Computed values

| Formula | Symmetry | Functional | Remark | Formation energy per atom [eV per atom] |
|---|---|---|---|---|
| K2AgGaH6 | Fm-3m | RPBE | doubtful: it includes the strain energy of another functional's geometry | -0.01 |